First-principles data

Crystal, System, Method, Remark, Result
Si dangling bond (backed by three Si) with N in place of the Si near the interface of nitrided SiO2 on Si(001), 1.4 Å into the Si from interface 1, HISS, one site in one model; not checked against measurements, passivation reaction energy (negative if exothermic) exchanging atoms with N2 molecules and Si (Fermi level at mid-gap of Si) -0.74 eV
a Si dangling bond (backed by three C) with N in place of the Si near the interface of SiO2 on the polar faces of 4H-SiC, "0.8 Å into the 4H-SiC from interface 1, the Si face, (0001), of 4H-SiC against SiO2", HISS, one site in one model; not checked against measurements, passivation reaction energy (negative if exothermic) exchanging atoms with N2 molecules and Si (Fermi level at mid-gap of 4H-SiC) 3.42 eV